First-principles data

1. HfRuFeGa [F-43m]: SevenNet-l3i5 (machine-learned potential) lowest optical phonon frequency at Γ (imaginary shown as negative) 93.47 1/cm
2. SrAgBi [F-43m], (110) surface, 12.5 Å film: PET-MAD-S 1.6 (machine-learned potential) γ_surf 0.59 J/m^2
3. Zr5Sn3Si [P63/mcm], Ga substituting for Si, 1 in 4: SevenNet-l3i5 (machine-learned potential) energy of substitution 0.42 eV
4. ScCl [R-3m], sheet, 1 layer: rev-vdW-DF2 WF 4.62 eV
5. Al3Ni2Pt (10-10) surface [P-3m1, trigonal], 7.2-Å-thick slab: HISS WF 4.57 eV
6. Ti2Si3C5 [Imm2], neutral H interstitial, 50-atom cell: HSE calculated widest gap in the density of states around E_F 1.484 eV, calculated ε(lowest unoccupied) − ε(highest occupied) 0.000 eV
7. titanium monoboride [Pnma, orthorhombic]: HSE mean density of states in a window of roughly ±0.4 eV centred on E_F 0.354 states/eV per atom
8. TaNbWMo3 [P21/m]: SevenNet-l3i5 (machine-learned potential) cell volume per atom 16.7 Å^3/atom
9. SrMgGe [Pnma], P substituting for Ge, 1 in 8: GGA-PBEsol (remark: doubtful) total spin moment per cell 0.316 μ_B, largest atomic spin magnetic moment 0.014 μ_B
10. Pb8S7Se [Cmmm], P substituting for S (site 2 of 3), 1 in 14: LDA energy of substitution 1.71 eV
11. AgCoMo6 [Pm-3, cubic], indium-on-silver substitution (In_Ag), on 1 of 4 sublattice sites: r²SCAN (remark: doubtful) total spin moment per cell 9.676 μ_B
12. Bi2Pd4Sb2Sr3 [P-3m1, trigonal], indium-on-bismuth substitution (In_Bi), on 1 of 8 sublattice sites: r²SCAN+rVV10 energy of substitution -0.31 eV